When the LaAgO2(11-20) surface (R-3m) (5.8 Å slab) is calculated with DFT-PBE, the mean nearest-neighbour (NN) spacing is 2.112 Å, the slab thickness d between the centres of the outermost atoms is 3.622 Å and the minimum interatomic distance is 2.040 Å.
We ran DFT-PBE on a (10-10)-oriented film of zinc telluride (~11 Å thick, outermost Te replaced by Se) and found that its ionisation energy is 5.46 eV.
When the tetragonal strontium hafnium oxide(100) surface (I4/mcm) (11.4 Å slab) is calculated with DFT-PBE (remark: doubtful: it includes the strain energy of another functional's geometry), the specific surface energy is 1.22 J/m2.
We ran DFT (r2SCAN) on arsenic substituting for selenium in Cd6S5Se (P3m1) (1 out of 4) and found that its unit-cell edge length a is 4.178 Å, its c lattice constant is 20.58 Å, its average bond length at the dopant site (4 nearest neighbors) is 2.597 Å and its relative change in mean atomic volume is -0.091 %.
When the GeSi2C2Sn(100) surface (I-4m2) (3.5 Å slab) is calculated with DFT (r2SCAN), the mean nearest-neighbour (NN) spacing is 1.954 Å, the slab thickness d between the centres of the outermost atoms is 5.730 Å and the minimum interatomic distance is 1.769 Å.
When the NaSi2N3(110) surface (Cmc2_1) (14.3 Å slab) is calculated with HSE06@PBE, the calculated lowest direct bandgap is 4.500 eV.
We ran DFT-PBE on the NaYZnN2(100) surface (I4mm) (3.5 Å slab) and found that its mean nearest-neighbour (NN) spacing is 1.959 Å, its slab thickness d between the centres of the outermost atoms is 3.102 Å and its minimum interatomic distance is 1.800 Å.
We ran DFT-PBEsol on a neutral B vacancy (site 2 of 3) in GaB3As3Sb (Pmm2) (32-atom cell) and found that its avg. 1NN radial relaxation around the defect (+ outward, − inward) is -0.107 Å and its displacement d_max of the most displaced host atom is 0.185 Å.
When a neutral O interstitial in rutile-type ZrO2 (P42/mnm) (24-atom cell, O-rich) is calculated with DFT (LDA) (remark: doubtful: it includes the strain energy of another functional's geometry), the formation enthalpy is 0.69 eV.
We ran PBE0@PBE on a freestanding sheet of ordered GeTe0.5Se0.5 (Pmc2_1) (number of layers: 1) and found that its CBM depth below vacuum is 3.02 eV.
When a sheet of PbTiCl6 (R3) (2 layers) is calculated with PET-MAD-S 1.6+D3(BJ) (machine-learned potential), the cleavage energy Ecl is 0.19 J/m2.
When InAlO3 (R3m) is calculated with MACE-MPA-0 (machine-learned potential), the atomic volume is 11.2 Å³ per atom.
When zirconium substituting for germanium (6-fold site) in gamma-germanium(IV) nitride (1 out of 12) is calculated with DFT-PBEsol, the unit-cell edge length a is 8.332 Å, the average bond length at the dopant site (6 nearest neighbors) is 2.131 Å and the relative change in mean atomic volume is 3.083 %.
We ran HSE06@PBE on K3Au3Sb2 (R-3m) and found that its calculated Eg is 1.50 eV.
When the ordered Hf0.5Zr0.5O2(001) surface (P-42_1m) (6.4 Å slab) is calculated with PET-OMat-S (machine-learned potential), the specific surface energy is 1.40 J/m2.
When arsenic substituting for silicon (site 3 of 4) in ZrPt3Si4 (Pm) (1 out of 16) is calculated with DFT (r2SCAN), the density of electronic states g(E) within roughly 0.4 eV on either side of the Fermi level is 0.432 states/eV per atom.
When Cl substituting for S in MgPbSSe (R3m) (1 in 7) is calculated with DFT-PBE, the unit-cell edge length a is 4.005 Å, the c lattice constant is 20.80 Å, the average bond length at the dopant site (3 nearest neighbors) is 2.699 Å and the relative change in mean atomic volume is 0.954 %.
When a freestanding sheet of PtSeTe (P3m1) (2-layer stack) is calculated with DFT-PBEsol, the density of electronic states g(E) within roughly 0.2 eV on either side of the Fermi level is 0.227 states/eV per atom.
We ran WC on rocksalt lead(II) selenide and found that its ΔHf is -0.54 eV per atom. When it is measured, the formation enthalpy is -102.9 kJ/mol, or -0.5332 eV/atom (298 K).
When Ti8CN3 (C222) is calculated with DFT-PBE (remark: doubtful: it includes the strain energy of another functional's geometry), the ΔHf is -1.13 eV per atom.
We ran DFT-PBE on Co2NiCu (I4/mmm) (remark: doubtful: it includes the strain energy of another functional's geometry) and found that its ΔHf is 0.12 eV per atom.
We ran PBE+D3(BJ) on a neutral selenium-on-sulfur antisite (site 2 of 2) in NbSSe (Pm) (36-atom host supercell, chemical potentials taken from the elemental phases) (remark: doubtful: it relaxed to a cell whose proportions differ from the given one's by over 8%) and found that its formation enthalpy is 0.48 eV.
We ran DFT-PBE on the Ga3As2Sb(010) surface (Imm2) (18.8 Å slab) and found that its CBM depth below vacuum is 4.20 eV.
When Ba2PbSnO6 (C2/m) is calculated with DFT-PBE, the unit-cell edge length a is 10.46 Å, the lattice parameter b is 6.030 Å and the c lattice constant is 6.089 Å.